Computed values

Formula; Space group; System; Method; Remark; Surface energy γ [J/m²]; expt.
GeSi3W2; Amm2; (010) facet, 4.6 Å thick layer; DFT (PBEsol); -; 2.30; -
Li-Zn-Sn compound Li3ZnSn; R3m; (11-20) facet, 9.1 Å thick layer; SevenNet-0 (machine-learned potential); -; 0.53; -
NiAs-type CrSe; P63/mmc; (10-10) facet, 9.8 Å thick layer; BLYP; "not the ground state; doubtful: it includes the strain energy of another functional's geometry"; 0.25; -
gallium aluminum nitride (GaAlN2); P4/mmm; (110) facet, 8.3 Å thick layer; DFT (PBE); doubtful: it includes the strain energy of another functional's geometry; 0.91; -
W-Mo compound W5Mo; Cmmm; (010) facet, 9.0 Å thick layer; r2SCAN+SOC; doubtful: it includes the strain energy of another functional's geometry; 3.47; -
strontium vanadium nitride (SrVN2); P21/c; (010) facet, 11.0 Å thick layer; DFT (PBE); doubtful: it includes the strain energy of another functional's geometry; 1.36; -
alpha-Ga2O3; -; (0001) facet, 6.7 Å thick layer; PET-OMAD-S (machine-learned potential); -; 1.01; -
GaBP2; P3m1; (11-20) surface, 3.5 Å film; RPBE; doubtful: it includes the strain energy of another functional's geometry; 0.23; -
Au; Im-3m; (110) facet, 6.9 Å thick layer; optB88-vdW; -; 1.29; Au (Fm-3m): mean surface energy = 1.4 J/m² (solid-vapor)
AsIn3PSb; Imm2; (010) facet, 4.4 Å thick layer; DFT (PBEsol); -; 0.44; -
ThCr2Si2-type As2BaRh2; -; (101) facet, 7.7 Å thick layer; r2SCAN meta-GGA; doubtful: it includes the strain energy of another functional's geometry; 0.77; -
Ge4Si2Ta3; C222; (001) facet, 20.0 Å thick layer; DFT (PBEsol); -; 2.00; -